r²SCAN + T-matrix and Boltzmann transport gives a Ca_C center in zinc-blende SiC (charge +2, Ca relaxed off the site, no free-carrier scattering, 1e20 defects/cm³) (remark: this method missed its lab check on dopants that give free carriers; the defect's scattering is probably a little low) an average phonon-defect scattering rate at 2 THz of 0.68 ns⁻¹, an average phonon-defect scattering rate at 3 THz of 8.9 ns⁻¹, an average phonon-defect scattering rate at 4 THz of 310 ns⁻¹, an average phonon-defect scattering rate at 6 THz of 120 ns⁻¹, an average phonon-defect scattering rate at 8 THz of 170 ns⁻¹ and an average phonon-defect scattering rate at 12 THz of 170 ns⁻¹.
PBEsol (partly with r²SCAN force constants) + T-matrix and Boltzmann transport predicts that Ga on Sn's site in rutile SnO2 (P42/mnm) (charge +1, no free-carrier scattering, 1e20 defects/cm³) (remark: the same calculation in r2SCAN missed its lab check on dopants that give free carriers; the defect's scattering is probably a little low) has an average phonon-defect scattering rate at 1.5 THz of 3.1 ns⁻¹, an average phonon-defect scattering rate at 2 THz of 13 ns⁻¹, an average phonon-defect scattering rate at 3 THz of 67 ns⁻¹, an average phonon-defect scattering rate at 4 THz of 73 ns⁻¹, an average phonon-defect scattering rate at 6 THz of 90 ns⁻¹ and an average phonon-defect scattering rate at 8 THz of 100 ns⁻¹.
PBEsol (partly with r²SCAN force constants) + T-matrix and Boltzmann transport predicts that a Fe_i center in cubic BAs (F-43m, No. 216) (charge +1, 3 unpaired electrons, no free-carrier scattering, 1e20 defects/cm³) (remark: the same calculation in r2SCAN missed its lab check on dopants that give free carriers; leaves out scattering by the defect's spin or reorientation; rough, as its electronic state depends on the k-points; sensitive to a small gap between the defect's levels) has an average phonon-defect scattering rate at 1.5 THz of 0.33 ns⁻¹, an average phonon-defect scattering rate at 2 THz of 1.3 ns⁻¹, an average phonon-defect scattering rate at 3 THz of 15 ns⁻¹, an average phonon-defect scattering rate at 4 THz of 88 ns⁻¹, an average phonon-defect scattering rate at 6 THz of 86 ns⁻¹ and an average phonon-defect scattering rate at 8 THz of 52 ns⁻¹.
r²SCAN + T-matrix and Boltzmann transport gives Ru on Al's site in zinc-blende AlP (F-43m) (charge +1, no free-carrier scattering, 1e20 defects/cm³) (remark: this method missed its lab check on dopants that give free carriers; the defect's scattering is probably a little low) an average phonon-defect scattering rate at 1 THz of 0.27 ns⁻¹, an average phonon-defect scattering rate at 1.5 THz of 1.7 ns⁻¹, an average phonon-defect scattering rate at 2 THz of 8.0 ns⁻¹, an average phonon-defect scattering rate at 3 THz of 140 ns⁻¹, an average phonon-defect scattering rate at 4 THz of 87 ns⁻¹ and an average phonon-defect scattering rate at 6 THz of 64 ns⁻¹.